We ran RPBE ΔSCF on r2SCAN+rVV10 geometries on a C atom (in C4O4W; bonded to O and W; one of 3 alike) of reacted W(CO)6 (split into C4O4W (on Rh) and 2 × CO (on Rh)) on bare Rh(111) (coverage 1.01 per nm²) (remark: its lab check passed, but had no case like this; other products may be lower) and found that its C 1s XPS peak position on a Fermi-referenced binding-energy scale calibrated with one measured line is 285.22 eV.
We ran HSE06 ΔSCF on r2SCAN+rVV10 geometries on a C atom (in a molecule with no bond to the surface; bonded to 3 H and N; one of 2 alike) of intact adsorbed HNMe2 on amorphous SiO2 with 4.1 OH per nm² (coverage 0.69 per nm²) (remark: its lab check passed, but had no case like this; one small patch, and a learned potential made the glass; the surface is metastable, as it has a lower form; at best metastable, as a reacted form is lower) and found that its E<sub>B</sub>(C 1s) (adsorbate-free surface E<sub>vac</sub> = 0, calibrated to one experimental line) is 291.47 eV.
When a C atom (bonded to H, 2 C and Ru; one of 9 alike) of intact adsorbed RuCp2 on Ir(111) surface with a 1/4 ML (2×2) oxygen overlayer in fcc hollow sites (coverage 0.98 per nm²) is calculated with PBEsol ΔSCF on r2SCAN+rVV10 geometries (remark: its lab check passed, but had no case like this; partly dissociated, with a bond stretched by over 18%; the hole is probably overscreened in this small cell), the C 1s XPS peak position on a Fermi-referenced binding-energy scale calibrated with one measured line is 285.22 eV.
When a C atom (bonded to 2 H and 2 C; one of 2 alike) of intact adsorbed butanal on hydroxylated (-111) surface of monoclinic HfO<sub>2</sub> with 2.3 terminal and 2.3 bridging OH groups per nm² (coverage 0.76 per nm²) is calculated with r2SCAN ΔSCF on r2SCAN+rVV10 geometries (remark: its lab check passed, but had no case like this; a bond of the surface opens), the E<sub>B</sub>(C 1s) (adsorbate-free surface E<sub>vac</sub> = 0, calibrated to one experimental line) is 289.69 eV.
When a C atom (bonded to 3 H and N; one of 6 alike) of intact adsorbed SiH(NMe2)3 on a-Al<sub>2</sub>O<sub>3</sub> with OH coverage of 7.2 nm⁻² (coverage 0.90 per nm²) is calculated with HSE06 ΔSCF on r2SCAN+rVV10 geometries (remark: its lab check passed, but had no case like this; one small patch, and a learned potential made the glass; the surface is metastable, as it has a lower form), the E<sub>B</sub>(C 1s) (adsorbate-free surface E<sub>vac</sub> = 0, calibrated to one experimental line) is 291.36 eV.
When a C atom (in CH3; bonded to 3 H, and to 3 Mo of the surface) of reacted InMe3 (split into CH3In (on Mo) and 2 × CH3 (on Mo)) on Mo(110)-(2×1) with 0.5 ML of O in threefold hollow sites (coverage 0.89 per nm²) is calculated with r2SCAN ΔSCF on r2SCAN+rVV10 geometries (remark: its lab check passed, but had no case like this; other products may be lower), the C 1s XPS peak position on a Fermi-referenced binding-energy scale calibrated with one measured line is 283.96 eV.
We ran r2SCAN ΔSCF on r2SCAN+rVV10 geometries on a C atom (bonded to 3 H and C; one of 2 alike) of intact adsorbed tricarbonyl(2,3-dimethylbutadiene)ruthenium on Ru(0001) surface with a 1/4 ML p(2×2) oxygen adlayer in hcp hollow sites (coverage 0.99 per nm²) (remark: its lab check passed, but had no case like this; at best metastable, as a reacted form is lower; the hole is probably overscreened in this small cell) and found that its C 1s XPS peak position on a Fermi-referenced binding-energy scale calibrated with one measured line is 284.92 eV.
We ran PBEsol ΔSCF on r2SCAN+rVV10 geometries on a C atom (bonded to 3 H and Si; one of 3 alike) of intact adsorbed SiMe3(OMe) on clean Si(100)-p(2×2) surface with asymmetric dimers (coverage 0.85 per nm²) (remark: its lab check passed, but had no case like this; at best metastable, as a reacted form is lower) and found that its E<sub>B</sub>(C 1s) (adsorbate-free surface E<sub>vac</sub> = 0, calibrated to one experimental line) is 289.62 eV.